Computed values

formula & symmetry & system & measured & theory & result \\
\hline
Sr2HfSnO6 & I4/m & - & - & DFT (PBEsol) & length of lattice vector a 5.703 Å; unit cell dimension c 8.232 Å; ρ 7.051 g/cm³; mean nearest-neighbor separation 2.164 Å; d$_{min}$(Sr–first shell) 2.598 Å; d$_{max}$ from Sr to its first coordination shell 2.851 Å \\
In$_4$GaP$_3$Sb$_2$ & R3m, no. 160 & - & - & DFT (PBEsol) & length of lattice vector a 4.269 Å; unit cell dimension c 52.90 Å; ρ 5.164 g/cm³; mean nearest-neighbor separation 2.576 Å \\
CsSnClI$_2$ & Pmmm, no. 47 & - & - & DFT (PBE) & length of lattice vector a 4.660 Å; unit-cell parameter b 5.533 Å; unit cell dimension c 8.514 Å; ρ 4.091 g/cm³; mean nearest-neighbor separation 3.232 Å; d$_{min}$(Cl–first shell) 2.766 Å \\
Si$_6$C$_5$Ge & P3m1, no. 156 & - & - & rev-vdW-DF2 & length of lattice vector a 3.063 Å; unit cell dimension c 18.32 Å; ρ 3.361 g/cm³; mean nearest-neighbor separation 1.935 Å \\
Mn$_5$CdSe & P4/mmm, no. 123 & - & - & DFT (PBEsol) & length of lattice vector a 3.820 Å; unit cell dimension c 6.820 Å; ρ 7.776 g/cm³; mean nearest-neighbor separation 2.508 Å; d$_{min}$(Cd–first shell) 2.698 Å; d$_{max}$ from Cd to its first coordination shell 2.701 Å \\
ZnGeNAs & P3m1, no. 156 & under an applied pressure of 7.5 GPa & - & DFT (PBE) & length of lattice vector a 3.439 Å; unit cell dimension c 6.238 Å; ρ 5.899 g/cm³; mean nearest-neighbor separation 2.099 Å; d$_{min}$(As–first shell) 2.374 Å; d$_{max}$ from As to its first coordination shell 2.426 Å \\
ZnGeN$_2$ & R3m, no. 160 & - & - & DFT-LDA & length of lattice vector a 3.155 Å; unit cell dimension c 15.59 Å; ρ 6.155 g/cm³; mean nearest-neighbor separation 1.858 Å \\
ScInN2 & Pmmn & - & - & DFT (PBE) & length of lattice vector a 3.280 Å; unit-cell parameter b 4.624 Å; unit cell dimension c 6.485 Å; ρ 6.340 g/cm³; mean nearest-neighbor separation 2.264 Å \\
BePdF$_6$ & R$\bar{3}$, no. 148 & -3.6% isotropic strain within the (0001) plane & - & DFT (PBE) & length of lattice vector a 4.641 Å; unit cell dimension c 13.03 Å; ρ 4.704 g/cm³; mean nearest-neighbor separation 1.783 Å; d$_{min}$(Be–first shell) 1.760 Å; d$_{max}$ from Be to its first coordination shell 1.760 Å \\
TaSn$_2$S$_3$Se$_3$ & P3m1, no. 156 & under an applied pressure of 0.5 GPa & - & rev-vdW-DF2 & length of lattice vector a 3.641 Å; unit cell dimension c 17.86 Å; ρ 6.085 g/cm³; mean nearest-neighbor separation 2.611 Å \\
PdIr$_3$GeSi & Pmma, no. 51 & under an applied pressure of 3 GPa & - & DFT (PBE) & length of lattice vector a 5.476 Å; unit-cell parameter b 3.888 Å; unit cell dimension c 8.113 Å; ρ 15.07 g/cm³; mean nearest-neighbor separation 2.492 Å; d$_{min}$(Ge–first shell) 2.467 Å \\
TaMoS$_2$Se$_2$ & P3m1, no. 156 & under an applied pressure of 4.5 GPa & - & PBE+D3(BJ) & length of lattice vector a 3.244 Å; unit cell dimension c 11.86 Å; ρ 7.668 g/cm³; mean nearest-neighbor separation 2.459 Å; d$_{min}$(S–first shell) 2.401 Å; d$_{max}$ from S to its first coordination shell 2.432 Å \\
ScZnInO4 & R3m & - & - & DFT (r2SCAN) & length of lattice vector a 3.412 Å; unit cell dimension c 26.45 Å; ρ 5.403 g/cm³; mean nearest-neighbor separation 2.034 Å; d$_{min}$(Sc–first shell) 1.970 Å; d$_{max}$ from Sc to its first coordination shell 2.139 Å \\
Lu3V2MnGe6 & Cmmm & - & - & DFT (PBE) & length of lattice vector a 5.448 Å; unit-cell parameter b 18.70 Å; unit cell dimension c 8.282 Å \\
WMoB$_4$ & P$\bar{3}$m1, no. 164 & +2.4% isotropic strain within the (0001) plane & - & DFT (PBEsol) & length of lattice vector a 3.074 Å; unit cell dimension c 27.52 Å; ρ 9.528 g/cm³; mean nearest-neighbor separation 1.961 Å; d$_{min}$(B–first shell) 1.775 Å; d$_{max}$ from B to its first coordination shell 1.895 Å \\
Ga$_4$As$_3$Sb & R3m, no. 160 & -1.6% isotropic strain within the (0001) plane & - & DFT (r2SCAN) & length of lattice vector a 4.027 Å; unit cell dimension c 40.41 Å; ρ 5.490 g/cm³; mean nearest-neighbor separation 2.465 Å; d$_{min}$(As–first shell) 2.441 Å; d$_{max}$ from As to its first coordination shell 2.463 Å \\
Fe2CoNi & Pmmm & - & - & DFT (PBEsol) & length of lattice vector a 2.474 Å; unit-cell parameter b 3.492 Å; unit cell dimension c 4.979 Å; ρ 8.854 g/cm³; mean nearest-neighbor separation 2.472 Å \\
BaNi2Sn2 & P21/m & - & - & DFT (PBE) & length of lattice vector a 4.686 Å; unit-cell parameter b 4.560 Å; unit cell dimension c 10.47 Å; lattice angle β of the conventional cell 93.20 deg \\
ZrHf$_3$O$_8$ & C2/m, no. 12 & under an applied pressure of 6 GPa & - & DFT-LDA & length of lattice vector a 9.481 Å; unit-cell parameter b 6.354 Å; unit cell dimension c 4.741 Å; ρ 8.775 g/cm³; mean nearest-neighbor separation 2.044 Å; average of the 6 shortest interatomic distances from the Hf site 2.048 Å \\
monoclinic Ba$_2$BiTaO$_6$ & - & -1% isotropic strain within the (100) plane & - & DFT (PBEsol) & length of lattice vector a 10.43 Å; unit-cell parameter b 5.966 Å; unit cell dimension c 6.042 Å; ρ 8.169 g/cm³; mean nearest-neighbor separation 2.159 Å; d$_{min}$(Bi–first shell) 2.310 Å \\
NaBiTi$_2$O$_6$ & R3, no. 146 & - & Na0.5Bi0.5TiO3 (alloy, rhombohedral perovskite, R3c): density 6.01 g/cm³ (ceramic, X-ray density, powder XRD Rietveld) & DFT (r2SCAN) & length of lattice vector a 5.462 Å; unit cell dimension c 13.64 Å; ρ 5.988 g/cm³; mean nearest-neighbor separation 1.964 Å \\
NbVN2 & P-6 & +1.5% biaxial strain in the (0001) plane & - & DFT (PBEsol) & length of lattice vector a 4.982 Å; unit cell dimension c 5.467 Å; ρ 7.286 g/cm³; mean nearest-neighbor separation 2.124 Å; d$_{min}$(Nb–first shell) 2.169 Å; d$_{max}$ from Nb to its first coordination shell 2.203 Å \\
CuCo$_5$S$_8$ & F$\bar{4}$3m, no. 216 & - & - & DFT (PBEsol) & length of lattice vector a 9.233 Å; ρ 5.187 g/cm³; mean nearest-neighbor separation 2.169 Å; d$_{min}$(Cu–first shell) 2.198 Å; d$_{max}$ from Cu to its first coordination shell 2.198 Å \\
AlGaO$_3$ & R$\bar{3}$, no. 148 & - & - & DFT (PBEsol) & length of lattice vector a 4.886 Å; unit cell dimension c 13.26 Å; ρ 5.258 g/cm³; mean nearest-neighbor separation 1.884 Å; d$_{min}$(Al–first shell) 1.876 Å; d$_{max}$ from Al to its first coordination shell 1.961 Å \\